DFT results

Rb2MnF5 (P4/mmm), Ti substituting for Mn, 1 in 4 by r2SCAN+rVV10 -> net spin moment of the cell 4.986 μB, largest spin moment on one atom 4.178 μB
(112̄0)-oriented hexagonal BaPdAs surface (P6̄m2), 8.6 Å thick film by GGA-PBEsol -> density of states within about 0.2 eV of the Fermi level 0.780 states/eV per atom
(010)-oriented orthorhombic Zn₂HfO₄ surface (Pbam), 9.6 Å thick film by GGA-PBEsol -> share of 589 nm light that the free film absorbs 0.000 %, share of 193 nm light that the free film absorbs 16.47 %
pyrite-type PbO2 (Pa-3), Mg substituting for Pb, 12.5% Mg by r²SCAN -> net spin moment of the cell 2.031 μB, largest spin moment on one atom 0.288 μB
rhombohedral CuAlF₆ (R3̄) by MS-PBEl -> largest spin moment on one atom 1.208 μB
cubic Cr₂GaSe₄ (Fd3̄m) by HSE -> density of states within about 0.4 eV of the Fermi level 0.231 states/eV per atom, spin polarisation near the Fermi level 76.78 %, largest spin moment on one atom 3.427 μB
UCoP2 (P4/nmm), (100) surface, 7.3 Å film by BEEF-vdW -> net magnetic moment 0.38 μB/atom
(100)-oriented tetragonal YVGe surface (P4/nmm), 3.9 Å thick film by GGA-PBEsol -> work function 3.22 eV
monoclinic Au₄InSn₅ (C2/m), substitutional Ag on the Au site (next to 2 In and 4 Sn), 1/20 substitution by GGA-PBEsol -> substitution energy 0.50 eV
Sr3Al2Sn4 (C2/m) by r²SCAN -> formation energy -0.55 eV/atom
Cd8SSeTe6 (Cm), neutral Cd-on-Te antisite (site 6 of 6), 32-atom cell, from the pure elements by PET-OMat-S (machine-learned potential) -> formation energy 2.64 eV
monoclinic TeSe₂ (C2/m), 2D form, thickness of 3 layers by MVS -> ionization energy 5.19 eV